Computed values

Crystal & Space group & Case & Method & Remark & Result \\
\hline
a free-standing (001) film of 6 cation layers cut from polar orthorhombic (Pca21) HfO2 & - & polar axis c, with 1 H2O taken up on each face per 26 Å² cell, faces named by its polarization as cut & r²SCAN+rVV10 & not checked against measurements; the film left that phase as it relaxed, and what it became depends on the search & cation layer 1 effective coordination number (layers numbered from the +P face) 6.0; cation layer 2 effective coordination number (layers numbered from the +P face) 6.7; cation layer 3 effective coordination number (layers numbered from the +P face) 6.8; cation layer 4 effective coordination number (layers numbered from the +P face) 6.8; cation layer 5 effective coordination number (layers numbered from the +P face) 6.7; cation layer 6 effective coordination number (layers numbered from the +P face) 6.0 \\
InGaZnO$_{4}$ (amorphous) & - & Ga atom (bonded to 5 O; 3.93 Å from the defect) at an O vacancy (charge 0; the missing O was bonded to 2 In and 1 Ga; nearest metals In at 1.4 Å, Ga at 1.7 Å, In at 2.2 Å, Ga at 3.7 Å and Ga at 3.7 Å) & HSE06 on r²SCAN geometries & such values missed their lab check; a learned potential made the glass & C_Q (e²qQ/h) of ⁷¹Ga 15.6 MHz \\
H interstitial in amorphous In-Ga-O (In:Ga = 3:1) & - & number of atoms: 180, sample index: 3, Fermi level: CBM, reference: ½H$_{2}$ & r2SCAN meta-GGA & a learned potential made the glass; the activation energy is too high, to judge by measurements & E$_{f}$ + E$_{m}$ (lowest formation energy, long-range migration barrier), q = +1 -0.27 eV \\
rhombohedral LiNbO$_{3}$ & R3c, no. 161 & Cl dopant on an O site (ClO) & DD-RSH-CAM & this method missed its lab check & (0/+1) level relative to the valence band maximum 5.15 eV; (0/+1) level's depth below the conduction band minimum 1.14 eV \\
gas-phase reaction Si2H6 + NH3 → SiH3(NH2) + SiH4 & - & - & transition-state theory on ωB97M-V//PBE0-D3(BJ) & not checked against measurements; the barrier from the reactants' complex may be much higher & base-10 logarithm of the per-molecule reaction rate in s⁻¹ at 200 °C and p(co-reactant) = 100 Pa -13.9; base-10 logarithm of the per-molecule reaction rate in s⁻¹ at 300 °C and p(co-reactant) = 100 Pa -10.9; base-10 logarithm of the per-molecule reaction rate in s⁻¹ at 400 °C and p(co-reactant) = 100 Pa -8.7 \\
Si & - & interstitial Re atom (Re$_{\mathrm{i}}$), most stable configuration of each charge state & HSE06 hybrid DFT & - & change in defect formation energy at -1.5% volumetric strain under hydrostatic deformation, charge state +1, Fermi level at the VBM 19 meV; change in defect formation energy at +1.5% volumetric strain under hydrostatic deformation, charge state +1, Fermi level at the VBM -15 meV; strain-induced shift in formation energy under -2% in-plane biaxial strain on (001), q = +1, E$_{F}$ = E$_{VBM}$ 132 meV; strain-induced shift in formation energy under +2% in-plane biaxial strain on (001), q = +1, E$_{F}$ = E$_{VBM}$ 149 meV; ΔE$_{f}$ (q = +1, E$_{F}$ = E$_{VBM}$) at -1% strain under uniaxial stress along [110] 80 meV; ΔE$_{f}$ (q = +1, E$_{F}$ = E$_{VBM}$) at +1% strain under uniaxial stress along [110] 32 meV \\
InP & F-43m & perfect 60° dislocation, Burgers vector 1/2⟨110⟩, line along ⟨110⟩, glide plane (111), core structure: glide set, with a 5/7 ring and a single period, dipole array with cores 20 Å apart & dielectric-dependent r²SCAN hybrid on r²SCAN geometries & not checked against measurements & average dislocation energy per unit length for the indium and phosphorus cores, core and elastic terms included 0.848 eV/Å \\
breaking of the Al-O bond by HF(aq) in aluminum silicate modeled as the cluster Al(OH)$_{2}$(H$_{2}$O)-OSi(OH)$_{3}$ & - & 3 additional explicit water molecules, 1 M etchant, pathway in which the metal first binds the incoming group & LC-ωPBE-D3(BJ)/SMD//B3LYP-D4 & this method missed its lab check; the metal has fewer neighbors than in many solids, so may react far more easily than its film; the metal may hold too few waters; ωB97M-V's barriers on metals are below measured ones; forms with a further bridge, which can be much lower, were left out & Gibbs free energy barrier at 25 °C (largest rise from the reactants or any preceding minimum) 44.0 kJ/mol; decadic logarithm of the Eyring–Polanyi rate per bond in s⁻¹ at 25 °C with etchant at 1 mol dm⁻³ 5.1 \\
an adlayer of CN on Mo(110) & - & 1.12 nm² cell & optB88-vdW//rev-vdW-DF2 & - & Ē_f per adsorbate (θ = 0.9 nm⁻², zero of energy: CH$_{4}$(g), NH$_{3}$(g), H$_{2}$(g)) 0.43 eV; Ē_f per adsorbate (θ = 1.8 nm⁻², zero of energy: CH$_{4}$(g), NH$_{3}$(g), H$_{2}$(g)) 0.36 eV; Ē_f per adsorbate (θ = 2.7 nm⁻², zero of energy: CH$_{4}$(g), NH$_{3}$(g), H$_{2}$(g)) 0.44 eV; Ē_f per adsorbate (θ = 3.6 nm⁻², zero of energy: CH$_{4}$(g), NH$_{3}$(g), H$_{2}$(g)) 0.47 eV; Ē_f per adsorbate (θ = 4.5 nm⁻², zero of energy: CH$_{4}$(g), NH$_{3}$(g), H$_{2}$(g)) 0.57 eV; Ē_f per adsorbate (θ = 5.3 nm⁻², zero of energy: CH$_{4}$(g), NH$_{3}$(g), H$_{2}$(g)) 0.65 eV \\
AlMe2(OiPr) adsorbed on bare anatase TiO2(101) & - & intact molecule, surface coverage 0.86 nm^-2 & r²SCAN+rVV10 & not checked against measurements; counts from the monomer, though the vapour can be largely dimers & binding energy to the surface (negative if bound) -2.68 eV \\
P42/nmc-phase ZrO$_{2}$ whose cation sites are 3.12% Be and whose O sites are 1.56% vacant, the vacancies compensating the dopant & - & epitaxial constraint: polar phase (111), biaxial strain +2%, orientation of lowest energy for this phase, 1 SQS, Zr$_{31}$BeO$_{63}$ & r²SCAN+rVV10 & the tetragonal cell is distorted, and is tetragonal only on average & effective coordination number around Be 3.8; mean Be bond length 1.660 Å; effective coordination number around Zr 6.4; mean Zr bond length 2.145 Å; effective coordination number around O 3.2; mean O bond length 2.120 Å \\
gaseous bis(acetylacetonato)zinc (Zn(acac)2) & - & C atom (bonded to H and 2 C; one of 2 alike), free molecule & RPBE ΔSCF on r²SCAN+rVV10 geometries & its lab check passed, but lacked some of these elements & C 1s ionization potential (IP, relative to vacuum, aligned to one experimental line) 289.54 eV; C 1s CLS relative to C coordinated to 4 H in an isolated CH$_{4}$ molecule -1.30 eV \\